r²SCAN predicts that AlLi$_{4}$KO$_{4}$ (P2$_{1}$/c, monoclinic) has a m$_{e}$* of 0.57 m_0.